Simulation summary

[r²SCAN] orthorhombic Pd8AuSn2 (Immm, No. 71), (001) facet, 12.0 Å film: mean distance to the nearest neighbour = 2.687 Å, distance between the film's outermost nuclei = 10.33 Å, shortest distance between two atoms = 2.620 Å
[HSE] monoclinic ordered Ge0.75Si0.25C (Pm, No. 6), neutral carbon on the germanium site (1-fold site), 32-atom cell: density of states within about 0.4 eV of the Fermi level = 0.165 states/eV per atom
[HSEsol] orthorhombic Sr2Au2Al (Fdd2, No. 43), (100) facet, 10.8 Å film (remark: doubtful: it includes the strain energy of another functional's geometry): surface energy = 0.7 J/m²
[GGA-PBEsol] Cu3Ta2O8 (P-1) (remark: not the ground state): bulk modulus = 117 GPa
[r²SCAN] tetragonal KNaAuAsO4 (I-4, No. 82): density = 5.434 g/cm³, mean distance to the nearest neighbour = 2.013 Å, lattice constant a = 5.869 Å, lattice constant c = 7.060 Å, mean distance from Na to its 4 nearest neighbours = 2.268 Å, mean distance from Au to its 4 nearest neighbours = 2.370 Å
[HSE12s] monoclinic Pd8Au2Te (C2/m, No. 12): density of states within about 0.4 eV of the Fermi level = 0.448 states/eV per atom
[r2SCAN+D3(BJ)] trigonal HfZrSn2Se8 (P3m1, No. 156), antimony substitutional on tin (site 1 of 2), 1 in 6: lattice constant a = 3.799 Å, lattice constant c = 24.90 Å, mean distance from the doped site to its 6 nearest neighbours = 2.752 Å, change in volume per atom = 0.329 %
[HSE12s] hexagonal close-packed elemental ruthenium, substitutional gold, 1 in 36: density of states within about 0.4 eV of the Fermi level = 0.608 states/eV per atom